Calculations on the band of the bend of SiH bonded to Cl and two O (2 modes per cell) at the reacting site after the step O-SiHCl2* + H2O → O-SiHCl(OH)* + HCl (earlier: SiHCl3 binds at O-H and loses Cl as HCl) on amorphous SiO2 with 4.1 OH per nm² (1.5 nm² cell) with rev-vdW-DF2 (remark: such values missed their lab check in r2SCAN+rVV10; one small patch, and a learned potential made the glass; the product may have lower forms) yield an intensity-weighted band centre (harmonic) of 802 cm⁻¹.
Calculations on an Oᵢ-B_{Si} pair in Si (charge -1, C1 but nearly Cs symmetry, local vibrational mode: the 3rd highest of 5) with PBEsol at r2SCAN's lattice yield a vibrational wavenumber in the harmonic approximation using a cell with 64 sites and a single k point of 645 cm⁻¹.
Calculations on a Lu_{Hf}-C_{O} pair in m-HfO₂ (charge +3, at a 3-fold site of O, C1 symmetry, local vibrational mode: the highest of 3) with HSE06 at r2SCAN's lattice (remark: its lab check passed, but had no case like this; the structure may be metastable in r2SCAN) yield an ω_harm of 1342 cm⁻¹.
With rev-vdW-DF2, we obtain for the band of the antisymmetric Si-N stretch of N bonded to Hf and two Si (mixed with the Hf-N stretch of N bonded to Hf and two Si; one mode per cell) at the reacting site after the step Hf(NEtMe)4 → Hf(NEtMe)3* + NEtMe* on Si₃N₄(0001) (β phase, clean surface) (1.5 nm² surface cell) (remark: such values missed their lab check in r2SCAN+rVV10; the product may have lower forms) a harmonic vibrational wavenumber ν̃ of 920 cm⁻¹.